First-principles data

| crystal | space group | system | theory | substitutional energy [eV] |
|---|---|---|---|---|
| Ag₅Sn | R32 | lead atom occupying a silver lattice site (PbAg) (next to 10 Ag and 2 Sn), substitution level 1/20 | r²SCAN | 0.46 |